Calculated properties

According to transition-state theory on r2SCAN+rVV10, the reaction [C4H9S]* + HfCl4 → Cl* + [C4H9S]HfCl3 at a full inhibitor layer of butanethiol (bound by BuSH → C4H9S* + ½ H2; 6.1 per nm²) on bare Cu(111) surface (supercell area 1.48 nm², p_gas = 10 Pa) (remark: not checked against measurements; from a constrained structure, not a true saddle; with estimated vibrations) has a log10 of the prefactor of the reaction from the adsorbed state in s⁻¹ at 250 °C of 12.7 and a common logarithm of the forward reaction rate coefficient (per second, from the adsorbed state) at 250 °C of -21.7. At the transition-state theory on r2SCAN+rVV10 level, the reaction SiMe2(tBu)(NMe2) → SiMe2(tBu)* + NMe2* (SiMe2(tBu)(NMe2) = (tert-butyl)(dimethylamino)dimethylsilane) on amorphous Al2O3 film surface with an areal OH density of 7.2/nm² (supercell area 1.11 nm², p_gas = 10 Pa) (remark: this method missed its lab check on sticking probabilities; a lower path may exist; one patch of a glass that a learned potential made; other bonds change too; the slab has a lower form; with estimated vibrations) shows a log10 of the prefactor of the reaction from the adsorbed state in s⁻¹ at 250 °C of 11.0 and a common logarithm of the forward reaction rate coefficient (per second, from the adsorbed state) at 250 °C of -10.0.